{"formula": "Y₂LuLaO₆", "sg": "#6", "xc": "DFT (LDA)", "electron effective mass m* [m₀]": 1.10}
{"formula": "AgRbTe", "sg": "#187", "xc": "DFT-PBEsol", "C13 [GPa]": 8.70, "C33 [GPa]": 29.43, "C44 [GPa]": 9.88, "Poisson's ratio νH in the Hill approximation": 0.270, "longitudinal wave velocity of the polycrystalline aggregate [km/s]": 2.979, "vt (polycrystal) [km/s]": 1.673}
{"formula": "W₂MoTa", "sg": "#10", "xc": "DFT (r2SCAN)", "electron-phonon mass enhancement parameter λ": 0.182, "electron mean free path at 300 K [nm]": 24.99}
{"formula": "Ga₂AsBi", "sg": "#122", "xc": "DFT (r2SCAN)", "lowest zone-center optical phonon frequency (negative if imaginary) [cm⁻¹]": 49.91, "isotropic average of the lattice thermal conductivity tensor at 300 K [W/(m·K)]": 10.45, "κL (⊥ c, 300 K) [W/(m·K)]": 10.64, "lattice thermal conductivity κL along c at 300 K [W/(m·K)]": 10.07, "average κL at 300 K (isotopically pure) [W/(m·K)]": 10.51}
{"formula": "InZrSb₂", "sg": "#38", "xc": "DFT (LDA)", "remark": "doubtful: it includes the strain energy of another functional's geometry", "E_f [eV atom⁻¹]": -0.39}
{"formula": "Mg₂BaO₃", "sg": "#71", "case": "under 2 GPa pressure", "xc": "DFT (r2SCAN)", "V/N [Å3/atom]": 13.0}
{"formula": "Ag2ScBO4", "sg": "I-4", "xc": "SevenNet-0 (machine-learned potential)", "C44 [GPa]": 18.16, "Poisson's ratio νH in the Hill approximation": 0.437}
{"formula": "L12 GaFe₃", "case": "-1% (001) biaxial strain", "xc": "vdW-DF2", "net magnetization [Bohr magnetons per atom]": 1.73}